DFT results

## cubic Sn$_7$Co$_3$ [Im$\bar{3}$m, #229], neutral Sn vacancy (7-fold site), Co-rich limit, 40-atom supercell
TPSS results
remark: doubtful: it includes the strain energy of another functional's geometry
E$_f$: -0.1 eV

## monoclinic CrLiP$_2$O$_7$ [P2$_1$, #4], substitutional As impurity at the O site (site 1 of 7), 1 out of 28
PBEsol results
cell spin magnetic moment: 11 μ_B
highest spin magnetic moment among all atomic sites: 2.486 μ_B